According to rev-vdW-DF2, B4As3N (P-43m) has an alloy formation enthalpy from the F-43m parent compounds BN and BAs of 447.0 meV per atom.